First-principles data

## tetragonal GeMgO2 (#129)
vdW-DF-cx results
remark: doubtful: it includes the strain energy of another functional's geometry
ΔH_f: -1.76 eV per atom

## Pd (Fm-3m), at 7.5 GPa
PBEsol results
density of states N(E) averaged over approximately E_F ± 0.2 eV: 2.056 states/eV per atom
average electron speed at the Fermi level: 3.091 10⁵ m/s
m.p.: 2118 K
observed: Pd (Fm-3m) at ambient pressure: melting point = 1550 °C, or 1823 K (rounded to nearest 10 C)

## hexagonal Ti2Zr (#191), +0.5% biaxial strain parallel to (0001)
PBEsol results
density of states N(E) averaged over approximately E_F ± 0.2 eV: 1.093 states/eV per atom
average electron speed at the Fermi level: 2.454 10⁵ m/s
elastic strain energy: 0.188 meV atom⁻¹
direction-averaged in-plane stress σ_ip (positive for tension): 1.116 GPa

## tetragonal O4Sn3Zn (#99)
LDA results
ΔH_f: -1.54 eV per atom